CoGe2RuSr [I-4m2, No. 119] by PBEsol -> mean atomic volume 17.9 Å³/atom
LaMg3Sc2 [P4/mmm, No. 123] by r2SCAN+SOC (remark: doubtful: it includes the strain energy of another functional's geometry) -> E_f -0.06 eV per atom